Calculated properties

[BEEF-vdW] rhombohedral Ni₂CuAl (#166), point defect Si_Al, doped with 12.5% silicon (remark: doubtful): M_tot per cell = 0.028 μB, largest local spin magnetic moment μ_spin = 0.008 μB
[DFT (PBEsol)] KLi2As (Pmmn), Mn substituting for Li, 1 in 32 (remark: doubtful: the moment doesn't fit the electron count, so bands are partly filled on this k-mesh): M_tot per cell = 4.25 μB, largest local spin magnetic moment μ_spin = 3.687 μB
[r²SCAN+D3(BJ)] wurtzite MgTe, point defect Y_Mg, 1/24 substitution: M_tot per cell = 1 μB, largest local spin magnetic moment μ_spin = 0.411 μB
[DFT (PBEsol)] rhombohedral Rb₂K₂HgP₂ (#166), point defect S_P, 1/8 substitution (remark: doubtful): M_tot per cell = 0.225 μB, largest local spin magnetic moment μ_spin = 0.004 μB